DFT results

With PBEsol, we obtain for Zr$_4$CN$_3$ (#221) (-1.5% biaxial strain in the (001) plane) (remark: doubtful) an energy relative to the unstrained cell of 11.69 meV/atom.

Calculations on V$_2$GeO$_4$F$_2$ (#62) (+2% biaxial strain in the (100) plane) with PET-OMat-S (machine-learned potential) yield an energy relative to the unstrained cell of 4.350 meV/atom and a mean in-plane stress, positive in tension of 2.828 GPa.

With PET-OMat-S (machine-learned potential), we obtain for BaFe$_2$S$_4$ (#182) (-2% uniaxial strain along [11-20]) an energy relative to the unstrained cell of 0.561 meV/atom and a uniaxial stress, positive in tension of -0.391 GPa.

With PET-OMat-S (machine-learned potential), we obtain for WRuIr$_2$O$_8$ (#65) (+1% biaxial strain in the (010) plane, other dimensions held) an energy relative to the unstrained cell of 4.473 meV/atom and a mean in-plane stress, positive in tension of 6.315 GPa.

With PBEsol, we obtain for Ca$_2$TiGeN$_4$ (#82) (-2% uniaxial strain along [100]) an energy relative to the unstrained cell of 2.154 meV/atom and a uniaxial stress, positive in tension of -2.694 GPa.

Calculations on Ge$_2$Si$_3$ (#166) (+4.5% biaxial strain in the (11-20) plane) with Tersoff (force field) yield an energy relative to the unstrained cell of 45.85 meV/atom and a mean in-plane stress, positive in tension of 7.251 GPa.

With SevenNet-l3i5 (machine-learned potential), we obtain for Al$_3$GaAs$_4$ (#215) (+1.5% biaxial strain in the (111) plane) an energy relative to the unstrained cell of 4.199 meV/atom and a mean in-plane stress, positive in tension of 1.866 GPa.

With PET-OMAD-S+D3(BJ) (machine-learned potential), we obtain for HfSnS$_4$ (#156) (+2.25% shear strain between [1-100] and [11-20]) an energy relative to the unstrained cell of 1.720 meV/atom and a shear stress of 1.165 GPa.

Calculations on 2H-WSe$_2$ (#194) (+2% biaxial strain in the (0001) plane) with GFN1-xTB (tight binding) yield an energy relative to the unstrained cell of 9.192 meV/atom and a mean in-plane stress, positive in tension of 3.765 GPa.

With MACE-MPA-0 (machine-learned potential), we obtain for Ge3Sn (C2/m) (+3% shear strain between [001] and [010]) an energy relative to the unstrained cell of 1.941 meV/atom and a shear stress of 0.783 GPa.

With PBEsol, we obtain for SnSiO4 (C2) (+1% uniaxial strain along [001]) an energy relative to the unstrained cell of 0.048 meV/atom and a uniaxial stress, positive in tension of 0.278 GPa.

Calculations on WMo$_2$Al (#40) (+2.4% uniaxial strain along [001], other dimensions held) with EAM (force field) yield an energy relative to the unstrained cell of 11.40 meV/atom and a uniaxial stress, positive in tension of 9.142 GPa.

With SevenNet-0 (machine-learned potential), we obtain for CsRbGe$_2$Cl$_6$ (#6) (+0.8% uniaxial strain along [100]) an energy relative to the unstrained cell of 0.076 meV/atom and a uniaxial stress, positive in tension of 0.085 GPa.

Calculations on RuIr$_4$Co$_3$ (#3) (+6.75% shear strain between [001] and [010]) with PBE (remark: doubtful) yield an energy relative to the unstrained cell of 33.16 meV/atom and a shear stress of 11.78 GPa.

Calculations on In2GaP3 (I-4m2) (-3% biaxial strain in the (001) plane) with PBEsol yield an energy relative to the unstrained cell of 14.53 meV/atom and a mean in-plane stress, positive in tension of -3.367 GPa.

With GFN1-xTB (tight binding), we obtain for Ti$_4$MoC$_5$ (#166) (+1.5% uniaxial strain along [0001], other dimensions held) an energy relative to the unstrained cell of 2.569 meV/atom and a uniaxial stress, positive in tension of 5.276 GPa.

With rigid-ion Morse (force field), we obtain for Ba$_2$SrTi$_3$O$_9$ (#6) (+2.4% biaxial strain in the (001) plane, other dimensions held) (remark: doubtful) an energy relative to the unstrained cell of 15.20 meV/atom and a mean in-plane stress, positive in tension of 7.559 GPa.

With PET-OMAD-S+D3(BJ) (machine-learned potential), we obtain for ZrPtS$_4$ (#10) (+2% uniaxial strain along [010], other dimensions held) an energy relative to the unstrained cell of 3.762 meV/atom and a uniaxial stress, positive in tension of 3.177 GPa.

Calculations on Si5GeN8 (Pm) (+3% biaxial strain in the (001) plane, other dimensions held) with r²SCAN (remark: doubtful) yield an energy relative to the unstrained cell of 32.28 meV/atom.

Calculations on zinc-blende AlP (F-43m) (-3% uniaxial strain along [110]) with r2SCAN+D3(BJ) yield an energy relative to the unstrained cell of 8.177 meV/atom and a uniaxial stress, positive in tension of -4.356 GPa.

Calculations on Na$_3$N (#191) (+1.12% shear strain between [0001] and [1-100]) with PBE+D3(BJ) yield an energy relative to the unstrained cell of 0.073 meV/atom and a shear stress of 0.103 GPa.

Calculations on Cs$_2$SnI$_6$ double perovskite (-1% biaxial strain in the (001) plane) with PET-MAD-S 1.6+D3(BJ) (machine-learned potential) yield an energy relative to the unstrained cell of 0.515 meV/atom and a mean in-plane stress, positive in tension of -0.187 GPa.

With PBEsol, we obtain for SnSi$_4$C$_5$ (#156) (-1% uniaxial strain along [0001]) an energy relative to the unstrained cell of 1.732 meV/atom and a uniaxial stress, positive in tension of -4.800 GPa.

With BKS (force field), we obtain for β-quartz SiO$_2$ (-2% biaxial strain in the (10-10) plane) an energy relative to the unstrained cell of 8.022 meV/atom and a mean in-plane stress, positive in tension of -4.650 GPa.

Calculations on Li2BiSbO6 (R3) (+0.8% biaxial strain in the (0001) plane) with PBEsol yield an energy relative to the unstrained cell of 1.072 meV/atom and a mean in-plane stress, positive in tension of 2.164 GPa.

Calculations on Pb$_2$SSe (#166) (+1.5% biaxial strain in the (0001) plane) with PBE yield an energy relative to the unstrained cell of 2.826 meV/atom and a mean in-plane stress, positive in tension of 1.089 GPa.

With PET-MAD-S 1.6 (machine-learned potential), we obtain for Hf$_4$CN$_2$ (#119) (-2.4% biaxial strain in the (100) plane, other dimensions held) an energy relative to the unstrained cell of 26.07 meV/atom and a mean in-plane stress, positive in tension of -13.80 GPa.

With EDIP (force field), we obtain for 33R-SiC (#160) (-3% uniaxial strain along [1-100], other dimensions held) an energy relative to the unstrained cell of 13.15 meV/atom and a uniaxial stress, positive in tension of -13.74 GPa.

With PBEsol, we obtain for Ag$_2$Se (#19) (+1.5% biaxial strain in the (001) plane) an energy relative to the unstrained cell of 1.840 meV/atom and a mean in-plane stress, positive in tension of 1.095 GPa.

Calculations on TaVO5 (Pmn21) (+3% biaxial strain in the (100) plane, other dimensions held) with PET-OMat-S (machine-learned potential) yield an energy relative to the unstrained cell of 21.00 meV/atom and a mean in-plane stress, positive in tension of 7.464 GPa.

Calculations on TiTaWCo$_9$ (#156) (-2.4% uniaxial strain along [0001]) with PET-OMat-S (machine-learned potential) yield an energy relative to the unstrained cell of 8.656 meV/atom and a uniaxial stress, positive in tension of -10.07 GPa.

Calculations on Sn2SSe (Amm2) (-1.5% biaxial strain in the (001) plane, other dimensions held) with rev-vdW-DF2 yield an energy relative to the unstrained cell of 4.984 meV/atom and a mean in-plane stress, positive in tension of -2.094 GPa.